Relaxed structures from a DFT study of these cases:
- a Si vacancy with added 2 H near the interface of Si3N4 on Si(001)
- a Si vacancy near the interface of Si3N4 on Si(001)

They can include metastable forms and reference structures, such as a clean host or a free molecule. Learned potentials proposed many of the starting structures, and made any amorphous part.

A periodic cell (H20N72Si162, charge -1, net moment 1 μB), relaxed in r2SCAN:
254
Lattice="11.5491 0 0 0 11.5491 0 0.5542 0.4135 28.1478" pbc="T T T"
N 6.864 3.535 0.03
Si 6.559 8.951 0.035
N 11.402 5.03 0.106
N 6.556 10.638 0.121
H 0.109 5.994 0.282
N 4.038 3.93 0.467
N 4.156 0.224 0.574
Si 9.714 0.461 0.791
Si 9.916 4.567 0.983
Si 9.716 8.474 0.964
Si 2.48 3.455 1.147
Si 5.641 3.798 1.213
Si 2.548 11.515 1.235
Si 2.817 7.719 1.325
Si 5.646 11.414 1.409
Si 5.212 7.833 1.542
Si 9.965 2.371 2.215
Si 2.128 5.659 2.345
Si 9.77 6.397 2.379
Si 5.885 5.808 2.507
Si 9.634 10.207 2.48
Si 5.994 1.915 2.575
Si 2.167 9.632 2.573
Si 2.268 1.8 2.704
Si 5.719 9.676 2.926
Si 8.037 2.158 3.724
Si 0.188 6.054 3.7
Si 0.201 2.144 3.785
Si 7.874 6.049 3.772
Si 0.103 9.879 3.763
Si 3.969 5.768 3.89
Si 7.828 9.845 3.949
Si 4.147 1.925 4.054
Si 3.843 9.73 4.218
Si 0.188 4.104 5.107
Si 7.933 4.075 5.115
Si 0.175 7.924 5.14
Si 0.17 0.219 5.19
Si 7.897 0.265 5.224
Si 7.857 7.884 5.242
Si 4.051 3.921 5.301
Si 3.954 7.697 5.319
Si 4.008 0.117 5.492
Si 9.835 4.05 6.512
Si 9.818 7.855 6.549
Si 9.816 0.172 6.596
Si 2.068 4.024 6.564
Si 6.025 4.025 6.561
Si 2.027 7.842 6.615
Si 5.936 7.835 6.601
Si 2.017 0.196 6.687
Si 6.016 0.18 6.682
Si 9.822 2.141 7.913
Si 9.828 5.942 7.926
Si 9.816 9.762 7.949
Si 2.046 2.145 7.987
Si 5.985 2.138 7.979
Si 2.062 5.926 7.96
Si 5.976 5.926 7.959
Si 2.074 9.763 7.977
Si 5.979 9.752 7.975
Si 4.017 2.146 9.296
Si 7.921 2.136 9.311
Si 4.016 5.95 9.288
Si 7.907 5.94 9.297
Si 11.719 5.922 9.337
Si 7.895 9.734 9.335
Si 4.027 9.769 9.308
Si 11.694 2.139 9.351
Si 11.724 9.739 9.355
Si 4.029 0.178 10.601
Si 7.911 0.174 10.607
Si 11.727 0.166 10.634
Si 11.726 4.05 10.742
Si 4.01 4.061 10.681
Si 7.903 4.058 10.696
Si 4.023 7.841 10.701
Si 7.89 7.808 10.722
Si 11.733 7.808 10.746
Si 5.969 0.21 11.923
Si 2.116 0.198 11.966
Si 5.945 4.079 12.02
Si 9.815 11.664 11.983
Si 2.121 4.064 12.098
Si 9.806 4.054 12.088
Si 2.122 7.822 12.123
Si 5.944 7.803 12.08
Si 9.802 7.784 12.105
Si 9.842 2.05 13.286
Si 5.929 2.13 13.292
Si 2.083 9.846 13.337
Si 6.025 9.835 13.254
Si 2.171 2.092 13.366
Si 9.831 9.751 13.375
Si 5.893 5.893 13.549
Si 2.147 5.918 13.596
Si 9.795 5.91 13.571
Si 7.883 2.009 14.541
Si 4.093 9.948 14.525
Si 11.762 2.027 14.631
Si 7.89 9.727 14.69
Si 4.083 2.209 14.76
Si 11.737 9.802 14.761
Si 7.816 5.83 14.918
Si 11.745 5.922 14.949
Si 4.04 5.872 15.105
Si 7.885 11.71 15.943
Si 4.157 0.239 15.982
Si 4.143 8.16 15.951
Si 7.865 3.732 16.09
Si 11.708 3.83 16.088
Si 11.615 11.757 16.064
Si 7.784 7.848 16.154
Si 11.844 7.944 16.226
Si 3.953 3.77 16.596
H 2.841 0.371 16.662
H 9.631 9.782 17.11
Si 9.696 0.707 17.322
Si 9.802 3.168 17.291
Si 9.756 8.296 17.308
Si 2.374 8.554 17.374
Si 6.058 11.677 17.388
Si 5.908 8.498 17.463
Si 6.152 3.206 17.64
H 2.199 10.909 17.74
Si 1.701 3.278 17.776
N 6.087 10.103 18.173
N 2.191 10.044 18.273
N 6.278 1.53 18.459
N 1.362 1.771 18.46
N 2.747 7.343 18.555
N 5.64 7.343 18.736
H 6.364 6.631 18.802
N 9.795 4.005 18.885
N 6.636 4.32 18.948
H 11.557 7.194 18.939
H 6.822 10.063 18.89
N 1.295 4.597 18.95
Si 4.165 6.796 19.41
N 11.141 9.915 19.441
Si 9.944 11.183 19.446
N 4.002 5.069 19.457
Si 1.339 7.302 19.565
Si 9.84 8.734 19.611
Si 8.218 4.064 19.673
Si 11.325 4.257 19.781
Si 1.278 10.147 19.757
Si 0.752 1.416 19.996
N 8.752 10.086 20.123
Si 6.412 1.676 20.218
Si 5.357 4.281 20.194
N 10.654 0.865 20.333
Si 2.438 4.882 20.276
H 10.026 1.631 20.55
N 7.811 2.622 20.629
N 1.62 8.724 20.555
N 5.094 2.686 20.699
N 0.489 2.956 20.71
N 1.615 11.553 20.75
N 1.74 6.328 20.863
H 3.998 10.232 20.867
N 9.298 7.773 20.984
N 8.371 5.058 21.087
H 6.121 8.645 21.054
N 4.158 7.161 21.186
N 10.929 5.093 21.292
N 5.99 0.556 21.514
Si 2.58 7.728 21.531
H 6.504 5.773 21.607
Si 8.348 9.222 21.59
N 5.77 5.079 21.678
Si 9.578 6.16 21.678
N 6.62 9.216 21.736
N 3.079 4.365 21.827
N 3.981 10.39 21.877
Si 8.277 3.603 22.002
Si 11.234 3.517 22.073
Si 4.87 1.787 22.155
Si 4.272 5.69 22.212
Si 2.633 11.475 22.187
Si 5.692 10.566 22.286
N 3.159 1.57 22.377
N 9.766 2.804 22.402
H 11.596 8.73 22.439
Si 2.486 3.1 22.842
H 11.01 11.611 22.793
N 11.309 7.981 23.058
N 2.417 8.077 23.121
N 0.804 3.055 23.247
N 8.96 9.549 23.229
N 9.269 6.433 23.416
N 7.968 3.82 23.722
N 5.433 2.032 23.816
Si 9.814 8.094 23.821
N 2.087 10.841 23.79
N 10.885 11.543 23.805
N 8.214 0.95 23.86
Si 9.087 2.428 23.913
N 4.209 5.944 23.921
Si 1.106 7.434 23.932
N 6.046 10.82 24.001
N 1.348 5.791 24.108
H 4.427 7.925 24.244
Si 9.226 11.089 24.17
Si 2.664 9.257 24.308
Si 6.579 0.88 24.437
N 3.072 3.524 24.383
H 0.581 5.278 24.529
Si 8.379 5.341 24.477
Si 2.817 5.198 24.748
N 4.296 8.824 24.699
Si 0.796 11.541 24.76
Si 11.966 2.741 24.858
N 7.029 6.309 24.892
Si 5.484 5.64 25.019
N 10.255 2.514 25.09
Si 4.46 2.795 25.066
N 1.408 8.435 25.33
Si 5.552 9.772 25.284
N 1.283 1.484 25.542
N 10.095 8.397 25.551
N 5.235 4.137 25.795
N 11.932 4.08 25.924
N 8.809 10.839 25.852
N 9.108 4.907 26.013
N 11.884 10.716 26.137
N 6.573 1.007 26.186
N 3.922 1.73 26.317
Si 10.289 3.734 26.257
N 6.98 8.842 26.286
Si 11.662 9.037 26.253
Si 8.82 9.227 26.348
Si 6.757 7.078 26.447
N 2.808 5.332 26.494
N 4.749 10.578 26.526
N 5.183 6.518 26.578
Si 2.303 1.715 26.939
Si 5.035 0.634 26.998
H 4.022 10.043 26.982
Si 8 11.938 27.025
Si 4.437 5.058 27.072
Si 1.411 4.573 27.169
H 10.221 3.273 27.641
Si 8.579 5.096 27.681
N 7.777 6.589 27.698
Si 11.996 11.077 27.814
N 9.028 1.328 27.902
N 2.054 3.177 27.946
H 2.987 8.314 28.042
N 11.603 9.25 28.024
N 2.037 11.879 27.994
H 7.758 2.981 28.118
H 8.377 7.32 28.072
N 8.842 9.003 28.061

A periodic cell (H20N72Si162), relaxed in r2SCAN:
254
Lattice="11.5491 0 0 0 11.5491 0 0.5542 0.4135 28.1478" pbc="T T T"
N 6.86 3.536 0.027
Si 6.559 8.955 0.038
N 11.4 5.032 0.101
N 6.555 10.643 0.121
H 0.102 5.999 0.272
N 4.036 3.934 0.467
N 4.157 0.233 0.575
Si 9.714 0.463 0.793
Si 9.919 4.565 0.982
Si 9.718 8.475 0.964
Si 2.479 3.457 1.146
Si 5.64 3.799 1.212
Si 2.549 11.519 1.235
Si 2.821 7.72 1.324
Si 5.646 11.417 1.41
Si 5.216 7.834 1.543
Si 9.97 2.37 2.215
Si 2.131 5.66 2.344
Si 9.774 6.396 2.378
Si 5.89 5.808 2.507
Si 9.638 10.207 2.482
Si 5.998 1.917 2.574
Si 2.172 9.632 2.572
Si 2.272 1.802 2.706
Si 5.722 9.677 2.926
Si 8.042 2.156 3.722
Si 0.191 6.052 3.7
Si 0.206 2.142 3.785
Si 7.879 6.045 3.771
Si 0.108 9.876 3.763
Si 3.974 5.765 3.889
Si 7.832 9.841 3.95
Si 4.153 1.923 4.054
Si 3.848 9.725 4.219
Si 0.196 4.101 5.106
Si 7.94 4.072 5.115
Si 0.182 7.92 5.141
Si 0.177 0.215 5.189
Si 7.904 0.262 5.222
Si 7.863 7.879 5.242
Si 4.06 3.919 5.301
Si 3.963 7.691 5.321
Si 4.016 0.112 5.49
Si 9.844 4.045 6.509
Si 9.824 7.849 6.549
Si 9.823 0.167 6.594
Si 2.077 4.018 6.561
Si 6.034 4.019 6.562
Si 2.035 7.835 6.615
Si 5.946 7.825 6.606
Si 2.025 0.19 6.685
Si 6.024 0.172 6.68
Si 9.831 2.136 7.908
Si 9.838 5.933 7.926
Si 9.824 9.757 7.946
Si 2.057 2.139 7.984
Si 5.992 2.13 7.976
Si 2.075 5.917 7.959
Si 5.989 5.915 7.967
Si 5.988 9.746 7.975
Si 2.085 9.757 7.974
Si 4.026 2.136 9.295
Si 7.93 2.129 9.305
Si 11.704 2.132 9.345
Si 0.183 5.912 9.334
Si 4.027 5.937 9.291
Si 7.925 5.924 9.307
Si 0.184 9.73 9.349
Si 7.906 9.727 9.336
Si 4.037 9.759 9.306
Si 4.042 0.167 10.598
Si 7.919 0.171 10.603
Si 11.74 0.158 10.625
Si 4.021 4.046 10.684
Si 7.912 4.035 10.706
Si 11.74 4.039 10.738
Si 4.037 7.83 10.699
Si 7.905 7.801 10.723
Si 11.751 7.799 10.738
Si 5.981 0.203 11.922
Si 2.125 0.181 11.959
Si 5.952 4.069 12.031
Si 9.83 11.654 11.974
Si 9.827 4.036 12.091
Si 2.13 4.053 12.099
Si 2.136 7.807 12.119
Si 5.959 7.791 12.077
Si 9.825 7.766 12.099
Si 6.042 9.825 13.241
Si 9.847 2.024 13.297
Si 5.926 2.116 13.302
Si 2.114 9.833 13.33
Si 2.189 2.073 13.358
Si 9.83 9.745 13.362
Si 2.152 5.906 13.596
Si 5.897 5.89 13.553
Si 9.796 5.892 13.565
Si 7.888 2.004 14.545
Si 4.123 9.935 14.521
Si 11.801 1.999 14.654
Si 7.902 9.706 14.686
Si 11.762 9.695 14.743
Si 4.078 2.192 14.78
Si 7.821 5.832 14.918
Si 11.74 5.899 14.934
Si 4.041 5.905 15.106
Si 7.91 11.692 15.924
Si 4.116 8.181 15.979
Si 11.437 11.655 15.967
Si 4.175 11.765 15.988
Si 7.863 3.732 16.085
Si 11.703 3.816 16.094
Si 7.788 7.844 16.165
Si 11.847 7.884 16.248
Si 3.99 3.806 16.575
H 2.913 11.714 16.771
H 9.665 9.767 17.112
Si 9.793 3.179 17.3
Si 9.76 8.281 17.323
Si 9.684 0.709 17.378
Si 2.339 8.668 17.385
Si 6.085 11.676 17.393
Si 5.908 8.504 17.461
Si 6.16 3.211 17.649
Si 1.774 3.415 17.744
H 1.97 1.047 18.081
N 1.944 10.134 18.12
N 6.097 10.11 18.172
N 6.288 1.536 18.454
N 1.513 1.839 18.53
N 2.782 7.404 18.534
N 5.659 7.36 18.741
N 9.788 4.025 18.881
N 6.633 4.328 18.948
H 6.405 6.68 18.854
H 11.601 7.258 18.925
H 6.802 10.061 18.919
N 1.294 4.614 18.952
N 3.998 5.093 19.445
Si 4.175 6.827 19.402
N 11.098 9.906 19.543
Si 9.918 11.158 19.505
Si 1.382 7.389 19.551
Si 9.805 8.727 19.634
Si 8.208 4.076 19.681
Si 1.267 10.16 19.671
Si 11.312 4.297 19.778
Si 0.751 1.417 20.072
N 8.698 10.088 20.139
Si 6.41 1.682 20.222
Si 5.345 4.293 20.192
N 10.638 0.906 20.289
Si 2.442 4.936 20.28
H 10.009 1.678 20.485
N 7.813 2.626 20.625
N 1.68 8.793 20.55
N 5.089 2.693 20.69
N 0.476 2.977 20.679
N 1.607 11.569 20.727
N 1.741 6.382 20.84
H 3.992 10.237 20.866
N 9.259 7.771 20.995
N 8.37 5.061 21.093
H 6.078 8.615 21.112
N 4.169 7.178 21.185
N 10.93 5.111 21.287
N 5.985 0.561 21.51
Si 2.598 7.772 21.529
H 6.506 5.773 21.607
Si 8.315 9.215 21.614
N 5.764 5.086 21.673
Si 9.569 6.17 21.692
N 3.069 4.392 21.819
N 6.592 9.211 21.76
N 3.972 10.402 21.875
Si 8.276 3.604 22.006
Si 11.23 3.53 22.065
Si 4.866 1.793 22.152
Si 4.274 5.713 22.215
Si 2.625 11.481 22.183
Si 5.679 10.575 22.296
N 3.151 1.583 22.36
N 9.768 2.808 22.393
H 11.589 8.76 22.454
Si 2.489 3.117 22.835
H 11.011 11.577 22.797
N 11.303 7.986 23.044
N 2.42 8.085 23.123
N 0.805 3.058 23.226
N 8.951 9.55 23.235
N 9.275 6.432 23.426
N 7.971 3.82 23.721
N 5.428 2.039 23.81
Si 9.815 8.098 23.828
N 2.077 10.849 23.78
N 10.879 11.539 23.808
N 8.212 0.955 23.856
Si 9.092 2.428 23.911
N 4.211 5.955 23.922
Si 1.103 7.441 23.924
N 6.039 10.833 24.005
N 1.347 5.799 24.1
Si 9.218 11.092 24.175
H 4.422 7.933 24.253
Si 2.66 9.266 24.311
Si 6.577 0.891 24.44
N 3.072 3.536 24.375
H 0.584 5.291 24.536
Si 8.38 5.34 24.485
Si 2.816 5.21 24.747
N 4.293 8.837 24.7
Si 11.973 2.749 24.846
Si 0.792 11.547 24.762
N 7.032 6.311 24.893
Si 5.486 5.647 25.022
N 10.265 2.519 25.08
Si 4.457 2.803 25.064
N 1.401 8.444 25.322
Si 5.551 9.78 25.29
N 1.287 1.491 25.533
N 10.095 8.405 25.553
N 5.233 4.143 25.792
N 11.938 4.088 25.912
N 8.805 10.845 25.854
N 9.11 4.901 26.016
N 11.885 10.722 26.14
N 6.573 1.018 26.187
N 3.92 1.737 26.313
Si 10.297 3.733 26.255
N 6.98 8.847 26.287
Si 11.661 9.044 26.255
Si 6.76 7.082 26.45
Si 8.818 9.232 26.351
N 2.808 5.339 26.491
N 4.748 10.587 26.53
N 5.185 6.523 26.578
Si 2.301 1.72 26.937
Si 7.998 0.396 27.028
Si 5.034 0.644 27
H 4.026 10.051 26.992
Si 4.436 5.064 27.073
Si 1.412 4.578 27.164
H 10.244 3.268 27.639
Si 8.579 5.094 27.684
N 7.782 6.591 27.697
Si 11.997 11.08 27.818
N 9.031 1.333 27.903
N 2.052 3.182 27.943
H 2.991 8.315 28.042
N 11.604 9.254 28.024
N 2.038 11.884 27.994
H 7.756 2.982 28.117
H 8.382 7.321 28.073
N 8.843 9.008 28.063

A periodic cell (H20N72Si162), relaxed in r2SCAN:
254
Lattice="11.5491 0 0 0 11.5491 0 0.5542 0.4135 28.1478" pbc="T T T"
N 6.862 3.53 0.031
Si 6.558 8.949 0.037
N 11.403 5.027 0.103
N 6.555 10.637 0.122
H 0.107 5.993 0.274
N 4.038 3.931 0.467
N 4.158 0.224 0.575
Si 9.715 0.459 0.79
Si 9.919 4.564 0.982
Si 9.717 8.471 0.964
Si 2.481 3.454 1.146
Si 5.641 3.797 1.213
Si 2.55 11.515 1.237
Si 2.819 7.719 1.329
Si 5.647 11.414 1.41
Si 5.214 7.833 1.546
Si 9.97 2.37 2.214
Si 2.132 5.659 2.347
Si 9.774 6.396 2.379
Si 5.89 5.807 2.508
Si 9.638 10.207 2.48
Si 5.997 1.916 2.576
Si 2.172 9.633 2.577
Si 2.273 1.801 2.708
Si 5.723 9.677 2.928
Si 8.042 2.162 3.724
Si 0.192 6.057 3.701
Si 0.206 2.148 3.785
Si 7.879 6.051 3.773
Si 0.107 9.882 3.763
Si 3.975 5.771 3.892
Si 7.833 9.847 3.95
Si 4.154 1.93 4.058
Si 3.85 9.732 4.222
Si 0.196 4.108 5.107
Si 7.94 4.079 5.117
Si 0.181 7.927 5.14
Si 0.176 0.222 5.189
Si 7.904 0.269 5.223
Si 7.864 7.887 5.242
Si 4.062 3.927 5.307
Si 3.964 7.698 5.324
Si 4.016 0.12 5.493
Si 9.844 4.056 6.513
Si 9.825 7.86 6.549
Si 9.823 0.177 6.595
Si 2.076 4.03 6.564
Si 6.037 4.034 6.569
Si 2.034 7.847 6.615
Si 5.946 7.838 6.606
Si 2.024 0.201 6.686
Si 6.025 0.185 6.683
Si 9.831 2.147 7.91
Si 9.839 5.949 7.927
Si 9.825 9.768 7.947
Si 5.995 2.143 7.981
Si 2.055 2.151 7.985
Si 2.072 5.932 7.961
Si 5.992 5.935 7.974
Si 2.083 9.769 7.975
Si 5.989 9.759 7.977
Si 7.934 2.144 9.311
Si 11.703 2.147 9.348
Si 4.026 2.153 9.294
Si 11.73 5.931 9.339
Si 4.025 5.959 9.291
Si 7.931 5.953 9.314
Si 7.907 9.743 9.337
Si 4.036 9.776 9.306
Si 0.184 9.746 9.352
Si 4.041 0.185 10.598
Si 7.921 0.183 10.607
Si 11.739 0.174 10.629
Si 4.02 4.067 10.678
Si 7.916 4.06 10.703
Si 11.737 4.056 10.74
Si 7.912 7.83 10.738
Si 11.75 7.819 10.746
Si 4.034 7.853 10.703
Si 5.979 0.217 11.92
Si 2.126 0.206 11.96
Si 5.953 4.089 12.018
Si 9.831 11.676 11.982
Si 2.131 4.077 12.094
Si 9.824 4.068 12.095
Si 2.133 7.831 12.127
Si 5.955 7.807 12.079
Si 9.835 7.809 12.124
Si 6.042 9.841 13.244
Si 5.931 2.138 13.285
Si 9.831 2.053 13.291
Si 2.11 9.862 13.338
Si 2.193 2.1 13.354
Si 9.851 9.791 13.404
Si 5.893 5.899 13.547
Si 2.156 5.926 13.598
Si 9.797 5.926 13.574
Si 7.876 2.023 14.546
Si 4.117 9.946 14.523
Si 11.786 2.088 14.623
Si 7.897 9.726 14.694
Si 4.092 2.221 14.761
Si 11.795 9.807 14.806
Si 7.813 5.841 14.914
Si 11.748 5.944 14.938
Si 4.042 5.873 15.11
Si 4.147 8.159 15.949
Si 7.868 11.71 15.928
Si 4.163 0.243 15.965
Si 11.457 0.271 16.018
Si 7.847 3.748 16.091
Si 11.691 3.867 16.093
Si 7.782 7.85 16.158
Si 11.841 7.939 16.249
H 2.836 0.364 16.637
Si 3.949 3.768 16.606
H 9.629 9.784 17.111
Si 9.781 3.2 17.293
Si 9.748 8.299 17.314
Si 9.634 0.745 17.373
Si 2.377 8.552 17.366
Si 6.049 11.678 17.401
Si 5.905 8.498 17.468
Si 6.144 3.209 17.649
Si 1.679 3.262 17.759
H 2.273 10.927 17.753
N 2.149 10.049 18.244
N 6.076 10.106 18.176
N 1.254 1.729 18.384
N 6.278 1.53 18.459
N 2.748 7.34 18.543
N 5.639 7.343 18.735
H 6.373 6.643 18.82
N 9.788 4.017 18.883
N 1.298 4.564 18.948
H 11.561 7.179 18.92
H 6.787 10.063 18.917
N 6.634 4.32 18.951
N 4.003 5.064 19.447
Si 4.164 6.792 19.408
N 11.121 9.905 19.442
Si 9.916 11.157 19.474
Si 1.339 7.3 19.553
Si 9.822 8.714 19.619
Si 8.212 4.065 19.682
Si 1.261 10.143 19.747
Si 11.32 4.247 19.782
Si 0.713 1.394 19.976
N 8.727 10.064 20.127
Si 6.411 1.672 20.225
Si 5.353 4.278 20.198
N 10.622 0.851 20.334
Si 2.443 4.878 20.27
N 1.617 8.721 20.537
H 9.999 1.609 20.594
N 7.812 2.616 20.626
N 5.093 2.681 20.698
N 0.479 2.93 20.691
N 1.606 11.556 20.724
N 1.736 6.323 20.846
H 3.999 10.24 20.853
N 9.286 7.756 20.985
N 8.372 5.049 21.096
H 6.096 8.616 21.082
N 4.151 7.158 21.179
N 10.933 5.074 21.29
N 5.987 0.547 21.51
Si 2.573 7.727 21.523
H 6.506 5.767 21.613
Si 8.331 9.201 21.604
N 5.765 5.08 21.676
Si 9.583 6.147 21.688
N 6.605 9.203 21.743
N 3.077 4.362 21.82
N 3.971 10.389 21.864
Si 8.28 3.59 22.007
Si 11.235 3.495 22.067
Si 4.869 1.78 22.157
Si 4.268 5.691 22.214
Si 2.626 11.474 22.179
Si 5.682 10.56 22.29
N 3.156 1.566 22.366
N 9.766 2.784 22.398
H 11.588 8.751 22.47
Si 2.488 3.096 22.839
H 11.006 11.595 22.795
N 11.301 7.968 23.048
N 2.408 8.075 23.11
N 0.806 3.042 23.239
N 8.956 9.536 23.23
N 9.275 6.419 23.422
N 7.973 3.809 23.722
N 5.431 2.027 23.813
Si 9.813 8.082 23.829
N 2.077 10.837 23.776
N 10.88 11.531 23.807
N 8.211 0.941 23.857
Si 9.089 2.414 23.916
N 4.206 5.943 23.919
Si 1.101 7.426 23.927
N 6.039 10.817 24
N 1.347 5.784 24.099
H 4.419 7.919 24.247
Si 9.221 11.079 24.173
Si 2.658 9.254 24.301
Si 6.577 0.875 24.439
N 3.074 3.521 24.378
H 0.581 5.272 24.526
Si 8.379 5.329 24.483
Si 2.815 5.195 24.748
N 4.29 8.825 24.69
Si 0.794 11.537 24.76
Si 11.97 2.736 24.855
N 7.03 6.302 24.89
Si 5.484 5.638 25.018
N 10.26 2.508 25.088
Si 4.46 2.792 25.066
N 1.402 8.432 25.32
Si 5.547 9.767 25.286
N 1.287 1.479 25.538
N 10.094 8.393 25.553
N 5.234 4.135 25.792
N 11.935 4.076 25.918
N 8.808 10.834 25.853
N 9.109 4.895 26.015
N 11.889 10.711 26.138
N 6.573 1.003 26.185
N 3.922 1.727 26.316
Si 10.293 3.726 26.257
N 6.978 8.838 26.285
Si 11.662 9.033 26.254
Si 6.758 7.074 26.446
Si 8.818 9.222 26.352
N 2.807 5.329 26.491
N 4.746 10.575 26.527
N 5.182 6.517 26.574
Si 2.304 1.711 26.939
Si 5.035 0.631 26.999
H 4.018 10.042 26.984
Si 8 11.935 27.026
Si 4.436 5.057 27.071
Si 1.412 4.57 27.167
H 10.233 3.266 27.643
Si 8.58 5.09 27.684
N 7.778 6.584 27.696
Si 11.998 11.073 27.815
N 9.03 1.326 27.901
N 2.054 3.175 27.945
H 2.986 8.314 28.048
N 11.603 9.246 28.024
N 2.038 11.877 27.997
H 7.758 2.977 28.122
H 8.375 7.315 28.074
N 8.841 8.999 28.063
